Computed values

ZrO2 [P42/nmc], +1.5% shear strain between [100] and [001] by r2SCAN+D3(BJ) → static dielectric constant κ 47.8 [experiment: unstrained ZrO2 (tetragonal, P42/nmc): static permittivity 26 (ceramic, 298 K, at 100 kHz)]
MgZnCd2Se4 [Cm, No. 8] by DFT (PBEsol) (remark: doubtful) → static dielectric constant κ 9.9
Cu2GaAlS4 [I-4, No. 82] by DFT (PBEsol) (remark: doubtful) → static dielectric constant κ 9.8
H2CdO2 [Cm], +3% biaxial strain in the (001) plane, other dimensions held by r2SCAN meta-GGA → static dielectric constant κ 7.6
Ag3PS4 [Pmn2_1, No. 31] by DFT (PBEsol) (remark: doubtful) → static dielectric constant κ 10.1
ScCuSe2 [P-42_1m, No. 113], constrained to the ScCuS2 lattice by r2SCAN meta-GGA (remark: doubtful) → static dielectric constant κ 18.7
Li3ClI2 [Imm2, No. 44], (001) plane strained biaxially by +1.5% by DFT (PBEsol) → static dielectric constant κ 5.2
CsKRb2Mg4P4 [I4mm, No. 107], (100) plane strained biaxially by +1% by r2SCAN meta-GGA → static dielectric constant κ 10.5